First-principles data

cubic CaTiO₃ by PBE -> mean electron effective mass 0.54 electron masses
SnSe₂ (space group Ibam) by PBE+D3 -> mean electron effective mass 0.51 electron masses [observed: SnSe2 (trigonal, P-3m1): electron mass 2.9 m_e (density-of-states)]
A-type Y2O3 (space group P-3m1) by PBEsol -> mean electron effective mass 0.79 electron masses
chalcopyrite CuAlS2 (space group I-42d) by GLLB-SC -> mean electron effective mass 0.24 electron masses [observed: electron mass 0.12 m_e (single crystal, exciton reflectivity analysis)]
MgSn3O4 (space group Pmm2) by PBEsol -> mean electron effective mass 0.41 electron masses
Ba₂ZrTiO₆ (space group Pmm2), +1.5% uniaxial strain along [001] by LAK (remark: doubtful) -> mean electron effective mass 1.00 electron masses
GeHfO₄ (space group F-43m) by r2SCAN -> mean electron effective mass 0.72 electron masses
ZnGeTi₂O₆ (space group R3) by r2SCAN -> mean electron effective mass 2.04 electron masses
SnGe₅Se₂Te₄ (space group Cm), +2% uniaxial strain along [001] by LDA (remark: doubtful: the gap is so narrow that the bands may be inverted) -> mean electron effective mass 0.15 electron masses
beta-Si3N4 (space group P63/m), -1% biaxial strain in the (0001) plane by PBE -> mean electron effective mass 0.50 electron masses [observed: Si3N4 (amorphous): electron mass 0.5 m_e (film, approximate value)]
Ta₂O₅ (space group Pmm2), +1% uniaxial strain along [001] by PBEsol -> mean electron effective mass 0.57 electron masses
ordered Sn₀.₅Ge₀.₅O₂ (space group R-3m) by PBEsol -> mean electron effective mass 0.30 electron masses
WO₃ (space group Pm-3m), -0.5% biaxial strain in the (001) plane by PBEsol (remark: doubtful) -> mean electron effective mass 0.23 electron masses [observed: unstrained WO3 (P21/c): electron mass 0.9 m_e (298 K, approximate value)]
K2CaSiO4 (space group I-42m) by PBEsol -> mean electron effective mass 0.49 electron masses
CaCo₂S₄ (space group Fd-3m) by r2SCAN -> mean electron effective mass 0.60 electron masses
ordered CdSe₀.₂₅Te₀.₇₅ (space group P3m1), +2% biaxial strain in the (0001) plane, other dimensions held by r2SCAN -> mean electron effective mass 0.09 electron masses